Simulation summary

When La6In2GaGe (F222) is calculated with PBEsol (remark: doubtful: the cell and its end members may not have kept one structure), the ΔH_mix relative to La3InGa (Fmmm) and La3InGe (Fmmm) is -3.04 meV per atom.